r2SCAN+SOC run on Zr4AgZn (101) surface [P4/mmm, #123], 9.4 Å film finished: work function Φ = 3.23 eV
r2SCAN+SOC run on Hf2Si (10-10) surface [P-62m, #189], 18.8 Å film finished: work function Φ = 3.89 eV
HSE06 hybrid DFT run on Mg3Y3Pt2Al [P-62m], (10-10) surface, 6.4 Å film finished: work function Φ = 3.00 eV
HSE06 hybrid DFT run on RuPt (110) surface [P4/nmm, #129], 3.8 Å film finished: work function Φ = 5.35 eV
rev-vdW-DF2 run on Sc3Ir2Ga4, (001)-cut slab, about 14 Å thick (on the ordered crystal's own axes), with Pb for the outermost Ga finished: work function Φ = 3.96 eV
OFR2 run on Rh2CuAl8 (010) surface [C2/m, #12], 13.6 Å film finished: work function Φ = 4.31 eV
DFT (PBEsol) run on AgCu7 (110) surface [P4/mmm, #123], 7.4 Å film finished: work function Φ = 4.60 eV
HSE06 hybrid DFT run on BaCa2Zn2Ga2 [R-3m], (11-20) surface, 11.4 Å film finished: work function Φ = 3.20 eV
r2SCAN meta-GGA run on Ta2NbP3, (10-10) film, about 10 Å thick ({11-20} on the underlying hexagonal axes), with Ti for the outermost Ta finished: work function Φ = 3.95 eV
r2SCAN meta-GGA run on Zr4GaSnC2 (11-20) surface [P-6m2, #187], 5.0 Å film finished: work function Φ = 3.33 eV
rev-vdW-DF2 run on Pd2Au5Ag2, (001)-cut slab, about 8 Å thick (on the ordered crystal's own axes), with Hg for the outermost Au finished: work function Φ = 4.63 eV
DFT-LDA run on SrCd2Ge2 (100) surface [I4/mmm, #139], 8.9 Å film finished: work function Φ = 3.69 eV